DFT results

At the rev-vdW-DF2 with spin-orbit coupling level, 5-layer WSe2 with AbA CaC AcA CaC AbA stacking (anion positions in capital letters, lowest atomic plane first) (remark: not checked against measurements) shows an absolute Γ-point VBM position (referenced to the vacuum above) of -5.084 eV, a layer 1 contribution to the VBM (layers counted from the bottom) of 7 %, a layer 2 contribution to the VBM (layers counted from the bottom) of 26 %, a layer 3 contribution to the VBM (layers counted from the bottom) of 34 %, a layer 4 contribution to the VBM (layers counted from the bottom) of 26 % and a layer 5 contribution to the VBM (layers counted from the bottom) of 7 %.
According to HSE06, the vacancy neighboring In at a substitutional site in diamond (C) (in the lowest-energy configuration along its migration path) (remark: the same calculation in r2SCAN missed its lab check) has a minimum eigenvalue of the elastic dipole tensor P(q = +1), electron chemical potential at the VBM (positive for a defect that expands the host) of 2.6 eV, a middle eigenvalue of the elastic dipole tensor, charge state +1, EF at the valence band maximum (positive for lattice expansion) of 38.3 eV and an elastic dipole tensor, max. principal value (q = +1, EF at VBM, > 0 for expansion) of 38.3 eV.
According to PBEsol, Sn-doped rutile TiO2 (1 Sn replacing Ti in 8 formula units) ((110) layer locked in plane to the IrO2 lattice, P1 space group, parent rutile cell with b ≥ a) (remark: not checked against measurements) has a unit cell parameter a of 4.509 Å, a lattice parameter b of 4.509 Å, a unit-cell dimension c of 3.154 Å, a unit-cell volume per formula unit (V/Z) of 32.07 Å^3 and a largest deviation of α, β or γ from 90° of 0.7 degrees.
At the LAK on r2SCAN geometries level, a Zn atom (bonded to 4 O; 3.73 Å from the defect) at an O vacancy holding one H (charge +1; as H on metal; the missing O was bonded to 1 In and 3 Zn; nearest metals Zn at 1.9 Å, Zn at 1.9 Å, Zn at 2.5 Å, In at 2.7 Å and In at 3.3 Å) in a-InZnO (In:Zn = 1:3) (remark: such values missed their lab check; a learned potential made the glass; the structure isn't a minimum in HSE06) shows a nuclear quadrupole coupling constant C_Q of ⁶⁷Zn of 15.0 MHz.